Calculated properties

At the optB88-vdW level, a neutral F interstitial (F(i)) in Li2HfBr6 (space group P-31m) (simulation box of 27 atoms) shows a net spin moment of the cell of 1 μB and a largest spin moment on one atom of 0.479 μB.